Crystal & Symmetry & System & Theory & Remark & Result & experiment \\
\hline
α-quartz SiO2 & P3_221 & platinum replacing silicon, defect charge +1, electron spin 1/2, point symmetry ~C2 & HSE06 & the ground state is unsure & summed spin population Σρ(O) 0.58 electrons; summed spin population Σρ(Pt) 0.42 electrons; summed spin population Σρ(Si) 0.00 electrons & - \\
gas-phase dissociative electron attachment e⁻ + GaMe3(PMe3) → GaMe2(PMe3)⁻ + CH3 & - & - & B2GP-PLYP-D3(BJ)//ωB97X-D3(BJ) & not checked against measurements & thermochemical threshold at 0 K 2.83 eV & - \\
Si & - & substitutional molybdenum, minimum-energy configuration at every charge state & DD-r²SCAN & - & E(-1/0) - E_VBM 1.08 eV; pressure coefficient of ε(0/-1) − EV -12 meV/GPa; d(EC − ET)/dp, 0/-1 level -5 meV/GPa & Si (Fd-3m): defect level above the valence band = 0.3 eV (for Mo, acceptor) \\
a single Rh adatom on bare TiN(100) & - & unreacted with the surface & PBEsol & the same calculation in r2SCAN+rVV10 missed its lab check & E_bind vs. free atom (> 0 if bound) 4.53 eV & - \\
amorphous In-Ga-Zn oxide (In:Ga:Zn = 2:1:2) & - & In atom (bonded to 5 O; to 6 O without the defect; 2.29 Å from the defect) at an O vacancy (charge +2; the missing O was bonded to 3 In and 1 Zn; nearest metals In at 2.1 Å, Zn at 2.1 Å, In at 2.3 Å, In at 2.7 Å and In at 3.3 Å) & HSE06 on r²SCAN geometries & such values missed their lab check, which had only other elements; a learned potential made the glass; the sign means little, as η is near 1 & nuclear quadrupole interaction constant C_Q(¹¹⁵In) 129 MHz & - \\
monoclinic HfO2 & P21/c & interstitial Ni, charge -1, spin 1/2, about C1 symmetry, nucleus: Hf with 7 O at 2.04 to 2.29 Å, 4.24 Å from the atom with the most spin & r²SCAN on HSE06 geometries & hardly checked against measurements for such a metal; this charge is never the stable one; the orbital term is left out, and may be large; the isotropic part lacks core polarization & A_iso(¹⁷⁷Hf) 43.6 MHz; ¹⁷⁷Hf anisotropic hyperfine parameter b (A∥ = a + 2b) 0.97 MHz & - \\
gaseous AlEt3(OMe2) & - & - & PBE0-D3(BJ) & - & total dipole moment 4.54 D; energy of the highest occupied molecular orbital -6.24 eV; calculated E_LUMO − E_HOMO 5.80 eV; ZPE 724.1 kJ/mol; standard molar entropy S°_m(298 K) 544 J/(mol K); harmonic wavenumber of the strongest infrared band 3016 cm-1 & - \\
Au & Fm-3m & Hf on Au's site & r2SCAN & the same calculation in PBEsol missed its lab check & relaxation volume 2.6 Å³; rate of change of formation energy with (111) in-plane biaxial tensile strain -14 meV/%; strain derivative of the defect formation energy under uniaxial tension along [100] -2 meV/% & - \\